{"compound": "Li2GeCl4", "space_group": "I4/mmm", "method": "BEEF-vdW", "calculated band gap [eV]": 2.00}
{"compound": "Co5Al6", "space_group": "Immm", "method": "r2SCAN+rVV10", "atomic volume [Å³/atom]": 12.1}
{"compound": "Al2LaO6Sc", "space_group": "No. 164", "system": "+1.5% strain applied along the [11-20] axis", "method": "optB88-vdW", "E_strain [meV atom⁻¹]": 0.986, "uniaxial stress (+ tensile, − compressive) [GPa]": 1.700}
{"compound": "GeHf3SiTa", "space_group": "No. 5", "method": "vdW-DF3-opt2", "electronic density of states near the Fermi level (within about 0.4 eV) [states/eV per atom]": 0.420}
{"compound": "VFe", "space_group": "P4/mmm", "method": "r2SCAN", "remark": "doubtful", "electronic density of states near the Fermi level (within about 0.2 eV) [states/eV per atom]": 0.859, "Fermi velocity averaged over the Fermi surface [10⁵ m/s]": 3.683, "spin polarisation of the electronic states near the Fermi level [%]": 24.14, "maximum local spin moment [Bohr magnetons]": 2.494, "experiment": "VFe (CsCl type, ordered, Pm-3m): ordered moment = 1.14 μB (for Fe, approximate, derived from sublattice moments of 80% ordered sample)"}
{"compound": "AgCu3Ru2", "space_group": "No. 38", "system": "+1.5% strain applied along the [001] axis", "method": "rMS-RPBEl", "electronic density of states near the Fermi level (within about 0.2 eV) [states/eV per atom]": 1.123}
{"compound": "ReS4Ti", "system": "free-standing 2D crystal", "method": "PBEsol", "electronic density of states near the Fermi level (within about 0.2 eV) [states/eV per atom]": 0.326}
{"compound": "Co2FeNi5", "space_group": "No. 65", "method": "r2SCAN", "electronic density of states near the Fermi level (within about 0.2 eV) [states/eV per atom]": 0.817, "spin polarisation of the electronic states near the Fermi level [%]": -68.79, "maximum local spin moment [Bohr magnetons]": 3.024}
{"compound": "AgAl3Fe2", "space_group": "No. 123", "method": "MACE-MPA-0 (machine-learned potential)", "arithmetic mean of the Voigt and Reuss shear moduli [GPa]": 62.51, "Hill-averaged Young's modulus [GPa]": 162.2, "elastic modulus C11 [GPa]": 207.8, "elastic modulus C12 [GPa]": 98.57, "elastic modulus C13 [GPa]": 112.3, "elastic modulus C33 [GPa]": 151.2}
{"compound": "CdHgMg4Se8Sn2", "space_group": "No. 6", "method": "PBEsol", "formation enthalpy [eV atom⁻¹]": -0.75}
{"compound": "YbI2", "space_group": "Pnnm", "method": "r2SCANh", "threshold energy for strong absorption (10 per micrometer) [eV]": 5.620, "power reflection coefficient at 589 nm [%]": 10.60, "n at 589 nm": 1.965, "Im(ñ) at 589 nm": 0.000, "n at 193 nm": 2.701, "Im(ñ) at 193 nm": 1.070}
{"compound": "YCuNiGe2", "space_group": "I-4m2", "method": "r2SCAN", "formation enthalpy [eV atom⁻¹]": -0.65}
{"compound": "Co4CuTi", "space_group": "No. 216", "method": "rev-vdW-DF2", "formation enthalpy [eV atom⁻¹]": -0.11}
{"compound": "O6RaSb2", "space_group": "No. 162", "method": "HSE06", "unit-cell parameter a [Å]": 5.334, "length of lattice vector c [Å]": 5.982, "crystallographic density D_x [g/cm^3]": 6.371, "average nearest-neighbor distance ⟨d_NN⟩ [Å]": 2.083, "smallest first-neighbour distance of antimony [Å]": 1.995, "d_max from Sb to its first coordination shell [Å]": 1.995}
{"compound": "Ga2TeSe2", "space_group": "P1", "system": "+1.2% biaxial strain in the (001) plane", "method": "PBEsol", "directional harmonic mean hole mass ⟨1/m_h*⟩⁻¹ [m₀]": 0.272, "E_strain [meV atom⁻¹]": 1.405, "average in-plane stress (σ_xx + σ_yy)/2 (tensile > 0) [GPa]": 0.821}
{"compound": "CdLi2STe", "space_group": "No. 156", "system": "(0001)-plane biaxial strain: +4.5%, cell clamped out of plane", "method": "LDA", "calculated band gap [eV]": 1.29}
{"compound": "MgCd3S3Te", "space_group": "P3m1", "method": "HSE06", "calculated band gap [eV]": 0.87}
{"compound": "RhPdP", "space_group": "P4/nmm", "system": "on the lattice of RhPdAs", "method": "LDA", "calculated band gap [eV]": 0.00}
{"compound": "Hf3Zr3CoBi2", "space_group": "P-62m", "method": "r2SCAN", "electronic density of states near the Fermi level (within about 0.2 eV) [states/eV per atom]": 0.671}
{"compound": "OsPSb", "space_group": "No. 31", "method": "PBEsol0", "atomic volume [Å³/atom]": 17.4}
{"compound": "GePt", "space_group": "No. 194", "system": "in the NiGe lattice", "method": "r2SCAN", "remark": "doubtful: two programs disagree under PBEsol", "power reflection coefficient at 589 nm [%]": 59.68, "n at 589 nm": 2.143, "Im(ñ) at 589 nm": 3.374, "n at 193 nm": 2.170}
{"compound": "Te4As3PS2", "space_group": "Cm", "method": "optB88-vdW", "remark": "doubtful: it includes the strain energy of another functional's geometry", "formation enthalpy [eV atom⁻¹]": -0.05}
{"compound": "GaInMn2", "space_group": "No. 123", "method": "PBEsol+SOC", "net magnetic moment μ [μB per atom]": 1.31}
{"compound": "CH6F6N3Bi", "space_group": "No. 166", "method": "HISS", "calculated min. direct gap [eV]": 3.178}
{"compound": "Ca2SnO4", "space_group": "I4/mmm", "system": "at 16 GPa", "method": "PBEsol", "calculated band gap [eV]": 3.78, "experiment": "Ca2SnO4 (Pbam) at ambient pressure: band gap = 5.05 eV"}
{"compound": "chalcopyrite As2CdSn", "system": "(110) in-plane biaxial strain of +0.75%", "method": "HSE06", "calculated min. direct gap [eV]": 0.262, "experiment": "unstrained As2CdSn (chalcopyrite, I-42d): band gap = 0.26 eV"}
{"compound": "Mg2Cu3SbO6", "space_group": "R-3c", "system": "-2.4% biaxial strain in the (10-10) plane, other dimensions held", "method": "PBEsol", "calculated band gap [eV]": 1.30}
{"compound": "fluorite-type PtAl2", "space_group": "Fm-3m", "system": "-1% uniaxial strain along [111]", "method": "PBEsol", "calculated band gap [eV]": 0.00, "experiment": "unstrained PtAl2 (Fm-3m): band gap = 0 eV (a metal, no gap)"}
{"compound": "BaFe2O6Sr", "space_group": "No. 123", "system": "parallel (FM) spin order", "method": "HSE06", "calculated band gap [eV]": 0.00}
{"compound": "Ir2Rh4Al3Sn3", "space_group": "Pmmm", "method": "PBEsol", "formation enthalpy [eV atom⁻¹]": -0.59}
{"compound": "Sr4PdCuZn2", "space_group": "P-6m2", "method": "HSE06", "electronic density of states near the Fermi level (within about 0.4 eV) [states/eV per atom]": 0.586}
{"compound": "CaO9Pb2Ti3", "space_group": "No. 65", "system": "under 4.5 GPa", "method": "PBEsol", "atomic volume [Å³/atom]": 11.6}